1. Hf4TiSe10 (P-3m1), neutral Se vacancy (site 1 of 5), 45-atom cell, from the pure elements: rVV10 formation energy 3.49 eV
2. BaMg2As2 (#139), neutral vacancy on the As sublattice, 45-atom supercell, referenced to the pure elements: DFT-PBEsol formation energy 2.80 eV
3. MgCd2ZnTe4 (#25), neutral vacancy on the Zn sublattice, 32-atom supercell, referenced to the pure elements: DFT-PBEsol formation energy 2.52 eV
4. Ag5Al (#123), neutral vacancy on the Al sublattice, 24-atom supercell, Ag-rich conditions: r2SCAN+D3(BJ)-ATM (remark: doubtful) formation energy 0.72 eV